Calculated properties

| Compound | Space group | Method | E_form [eV atom⁻¹] |
|---|---|---|---|
| InAs2Se6 | C2/c, no. 15 | r2SCAN+rVV10 | -0.15 |
| ScHS | P2_13, no. 198 | r²SCAN | -1.45 |
| lithium selenoindate | I4_1/amd, no. 141 | r2SCAN+rVV10 | -0.95 |
| CdSnS | Pmn21 | r2SCAN+rVV10 | -0.43 |
| MgIn2GeN4 | Pc, no. 7 | r2SCANh | -0.41 |
| ScZr3Pd4Pt8 | I4/mmm, no. 139 | r²SCAN | -1.07 |
| Cs2NaPt3IrTe6 | R-3m | r2SCAN+rVV10 | -0.70 |
| LiAlW7Si13N28 | R3 | r²SCAN | -1.10 |
| Co2Ti10N5I3 | P-4m2, no. 115 | r²SCAN | -1.21 |
| Li4RhAu6Si6 | Im-3m | r²SCAN | -0.31 |
| ZnB4N4 | P-3m1 | r2SCAN+rVV10 | -1.24 |
| Pt2IrTeSe5 | Pm, no. 6 | r²SCAN | -0.40 |